Computed values

* ZrSiS (P4/nmm), -3% biaxial (110) strain at constant perpendicular cell length: DFT (r2SCAN) wavenumber of the lowest-lying optical phonon at the Brillouin zone centre (negative if imaginary) 139.7 cm⁻¹
* Ba2SbTaO6 (C2/m): SevenNet-0 (machine-learned potential) wavenumber of the lowest-lying optical phonon at the Brillouin zone centre (negative if imaginary) -135.3 cm⁻¹
* Y2Zr2Se3S3 (Pm): MACE-MPA-0 (machine-learned potential) wavenumber of the lowest-lying optical phonon at the Brillouin zone centre (negative if imaginary) 66.54 cm⁻¹
* BaTeBr (Immm): DFT (PBEsol) wavenumber of the lowest-lying optical phonon at the Brillouin zone centre (negative if imaginary) -26.41 cm⁻¹
* Cr3Fe3Ga2 (Pmmm): MACE-MPA-0 (machine-learned potential) wavenumber of the lowest-lying optical phonon at the Brillouin zone centre (negative if imaginary) 84.71 cm⁻¹
* SrGa2 (P6/mmm), +4.5% axial strain in the [1-100] direction: PBEsol+D3(BJ) wavenumber of the lowest-lying optical phonon at the Brillouin zone centre (negative if imaginary) 71.78 cm⁻¹
* ordered W0.5Mo2.5Al (P-4m2): PET-OMat-S (machine-learned potential) wavenumber of the lowest-lying optical phonon at the Brillouin zone centre (negative if imaginary) 130.4 cm⁻¹
* Mn2Ti2CSi2 (I4/mmm): PET-OMat-S (machine-learned potential) wavenumber of the lowest-lying optical phonon at the Brillouin zone centre (negative if imaginary) 120.7 cm⁻¹
* Nb4Ru2Mo3 (P-3m1): PET-OMat-S (machine-learned potential) wavenumber of the lowest-lying optical phonon at the Brillouin zone centre (negative if imaginary) 120.5 cm⁻¹
* ordered GaP0.5As0.5 (P-4m2): optB88-vdW wavenumber of the lowest-lying optical phonon at the Brillouin zone centre (negative if imaginary) 61.47 cm⁻¹
* antiperovskite La3InO (Pm-3m): BEEF-vdW wavenumber of the lowest-lying optical phonon at the Brillouin zone centre (negative if imaginary) 84.99 cm⁻¹
* Cs2ScAlC4O12 (P-1): SevenNet-0 (machine-learned potential) wavenumber of the lowest-lying optical phonon at the Brillouin zone centre (negative if imaginary) 49.63 cm⁻¹